HfZn in Pm$\bar{3}$m, cubic / r2SCAN meta-GGA / volume 17.6 A^3/atom
Ba3MgO in Pm-3m / r2SCAN meta-GGA / volume 35.1 A^3/atom